First-principles data

Formula & Space group & System & Theory & Remark & Result & measured \\
\hline
SrN3Cl & P21/m & - & DD-r2SCANH & - & calculated direct gap E$_{g}$,dir 7.385 eV & - \\
Pb$_{2}$TeI$_{2}$ & R$\bar{3}$m & - & HSE & - & calculated direct gap E$_{g}$,dir 2.012 eV & - \\
Al2BAs3 & I-4m2 & +1.5% biaxial strain in the (001) plane & DSH & - & calculated direct gap E$_{g}$,dir 1.540 eV & - \\
Mg$_{2}$Hg$_{2}$S$_{3}$Se & P3m1 & - & GLLB-SC & - & calculated direct gap E$_{g}$,dir 1.106 eV & - \\
Na$_{2}$TlNbO$_{4}$ & I$\bar{4}$2m & - & r²SCAN & - & calculated direct gap E$_{g}$,dir 4.015 eV & - \\
AlFBrI & R3m & lattice parameters set to ScFBrI values & r2SCAN+D3(BJ) & - & calculated direct gap E$_{g}$,dir 1.827 eV & - \\
NaGeH & P2$_{1}$/m & - & OFR2 & - & calculated direct gap E$_{g}$,dir 0.282 eV & - \\
Be2Mg3Se5 & R3m & - & LAK & - & calculated direct gap E$_{g}$,dir 3.786 eV & - \\
RbN$_{3}$ & P4/mmm & - & HSE06@PBE & - & calculated direct gap E$_{g}$,dir 4.987 eV & - \\
RbLiCdO$_{2}$ & P3m1 & - & DD-RSH-CAM & - & calculated direct gap E$_{g}$,dir 3.859 eV & - \\
CdSb-type ZnAs & - & - & mBJ & - & calculated direct gap E$_{g}$,dir 1.381 eV & - \\
InGa6P5As2 & R3m & - & GGA-PBEsol & - & calculated direct gap E$_{g}$,dir 0.388 eV & - \\
RbNbS2 & P-6m2 & - & GW (G0W0 from HSE06) & - & calculated direct gap E$_{g}$,dir 1.731 eV & - \\
Au$_{4}$H$_{4}$SeS$_{3}$ & Cm & (100) biaxial strain, ε$_{∥}$ = -2.4%, ε$_{⊥}$ = 0 & r2SCAN+D3(BJ)-ATM & - & calculated direct gap E$_{g}$,dir 1.606 eV & - \\
4H-SiC & - & at 5 GPa & HSE & - & calculated direct gap E$_{g}$,dir 4.421 eV & SiC (cubic, F-43m) at ambient pressure: smallest direct gap 6.0 eV (300 K) \\
InPS$_{2}$Se$_{2}$ & C2 & - & GGA-PBEsol & - & calculated direct gap E$_{g}$,dir 1.866 eV & - \\
NbCoSi & F$\bar{4}$3m & lattice parameters set to VCoSi values & AM05 & - & calculated direct gap E$_{g}$,dir 0.957 eV & - \\
NaLi$_{2}$LaP$_{2}$ & P$\bar{3}$m1 & - & LDA (VWN) & - & calculated direct gap E$_{g}$,dir 1.069 eV & - \\
SnGe3S8 & P-4 & - & GW (G0W0 from r2SCAN) & - & calculated direct gap E$_{g}$,dir 3.764 eV & - \\
NaBeP & P$\bar{6}$m2 & - & r2SCAN0 & - & calculated direct gap E$_{g}$,dir 3.304 eV & - \\
Li$_{2}$TeIBr$_{5}$ & Cm & -1% [100] uniaxial strain & r2SCAN+D4 & - & calculated direct gap E$_{g}$,dir 2.423 eV & - \\
Cu$_{2}$Ga$_{2}$SeTe$_{3}$ & C2 & - & DD-r2SCANH & - & calculated direct gap E$_{g}$,dir 1.163 eV & - \\
Ga3B4P7 & I-4m2 & -1% biaxial strain in the (100) plane & HISS & - & calculated direct gap E$_{g}$,dir 1.274 eV; E(ε) − E(0) 3.160 meV per atom; direction-averaged in-plane stress σ$_{ip}$ (positive for tension) -3.463 GPa & - \\
Na$_{3}$InI$_{2}$Cl$_{4}$ & P$\bar{1}$ & +1% equibiaxial strain in (001) & r²SCAN & - & calculated direct gap E$_{g}$,dir 2.538 eV & - \\
HgZnS$_{2}$ & Pmn2$_{1}$ & - & HSE & - & calculated direct gap E$_{g}$,dir 1.497 eV & - \\
Hf$_{2}$SnSe$_{6}$ & P$\bar{3}$m1 & +1.5% equibiaxial strain in (0001) & MGGAC & - & calculated direct gap E$_{g}$,dir 1.935 eV & - \\
high-temperature Ru$_{2}$Ge$_{3}$ & - & (001) biaxial strain, ε$_{∥}$ = +3%, ε$_{⊥}$ = 0 & optB88-vdW & - & calculated direct gap E$_{g}$,dir 0.308 eV & unstrained Ru2Ge3 (high-temperature, P-4c2): band gap 0.34 eV (thermal gap) \\
Ag$_{5}$BrI$_{4}$ & I4/mmm & -1% equibiaxial strain in (110) & DSH+SOC & - & calculated direct gap E$_{g}$,dir 3.352 eV & - \\
In$_{3}$AlN$_{4}$ & Cm & lattice parameters set to Ga$_{3}$AlN$_{4}$ values & SCAN0 & doubtful & calculated direct gap E$_{g}$,dir 1.598 eV & - \\
YCuTe$_{2}$ & P$\bar{3}$m1 & - & B3PW91 & - & calculated direct gap E$_{g}$,dir 1.896 eV & - \\
LiSr$_{2}$AgSb$_{2}$ & P$\bar{6}$m2 & - & HSE & - & calculated direct gap E$_{g}$,dir 1.270 eV; orientationally averaged effective hole mass (harmonic average) 0.133 m0 & - \\
Zn3Cd3SeTe5 & P3m1 & - & HSE12 & - & calculated direct gap E$_{g}$,dir 1.439 eV & - \\